DFT results

Task: estimate the DFT (PBEsol) result for ScZrHg [I4mm].
Answer: smallest principal value of the phonon-limited resistivity tensor at 300 K 31.13 μΩ-cm, ratio of the largest to the smallest principal resistivity 1.80, resistivity due to phonon scattering at 77 K, calculated with Ziman's formula 6.40 μΩ-cm, temperature coefficient of resistivity (TCR) due to electron-phonon scattering at 300 K 0.36 % per K, Drude relaxation time at 300 K 14.0 fs and DFT-PBEsol intraband plasma frequency 3.10 eV

Measurements on ZnS (hexagonal (C6v)) find an electron mass of 0.28 m_e (single crystal). Measurements on ZnS (phase not stated) find a hole mass of 0.57 m_e (average weighted mass).
Q: What does a calculation of effective masses (r²SCAN on HSE06's structure, without spin-orbit coupling) give for zinc sulphide (ZnS) [P4$_{2}$/mnm]?
A: The average hole effective mass is 1.35 mₑ, the conduction-band density of states effective mass is 0.209 mₑ, the minimum directional electron effective mass is 0.199 mₑ, the maximum directional electron effective mass is 0.223 mₑ, the energy separation to the next conduction band at the CBM is 1.18 eV and the DOS effective mass m$_{d}$* for holes is 2.414 mₑ.

Experiment gives Pb(IO3)2 (phase not stated) a formation enthalpy of -0.5705 eV/atom (298 K).
Q: What does r²SCAN+rVV10 give for lead iodate (Pb(IO$_{3}$)$_{2}$) [Pbcn]?
A: The formation enthalpy is -0.67 eV per atom.

Task: estimate the r2SCAN meta-GGA result for ZrOsTe [F-43m].
Answer: ε$_{inf}$ 17.12, frequency of the lowest Γ-point optical mode 160 cm^-1 and maximum phonon frequency ω$_{max}$ 232 cm^-1